DFT results

crystal, symmetry, case, theory, density of states within about 0.4 eV of the Fermi level [states/eV per atom]
ZnSr3N, #221, "neutral missing zinc atom, 35-atom supercell", rev-vdW-DF2, 0.749
Y2La9Ca, #123, "neutral interstitial yttrium, 24-atom supercell", DFT-HSE06, 0.966
LaN2, #139, "substitutional carbon on the nitrogen site, 6.25% C doping", DFT-r2SCAN, 0.537
Zn6Sr5, #65, "neutral missing zinc atom (site 1 of 3), 33-atom supercell", DFT-r2SCAN, 0.800
RuNb3, #223, -, DFT-r2SCAN, 0.700
WTaN, #157, "substitutional sulfur on the nitrogen site (site 2 of 2), 1/9 substitution", DFT-HSE06, 0.379
Zr4CN3, P4/mmm, -, DFT (LDA), 0.303
MoNb4HfN6, #146, -, DFT-HSE06, 0.131
Cu3YP2, #2, "neutral missing yttrium atom, 24-atom supercell", HSE12s, 0.165
RhTi2, #139, "substitutional gallium on the rhodium site, 1/9 substitution", DFT-r2SCAN, 0.593
PtRu6Ta5, #12, "neutral missing tantalum atom (site 2 of 3), 24-atom supercell", DFT-HSE06, 0.428
AlB2-type HfB2, #191, -, rev-vdW-DF2, 0.100
Bi2AuPd3Sb6, #148, -, mBEEF, 0.396
Cu7P, #225, "neutral interstitial hydrogen, 32-atom supercell", HSEsol, 0.212
PdIrMg4Ge2, #187, "substitutional tin on the germanium site (next to 3 Ir), 25% Sn doping", DFT (LDA), 0.213
L12 Rh3Ti, -, "substitutional hafnium on the titanium site, 1/8 substitution", DFT (LDA), 0.908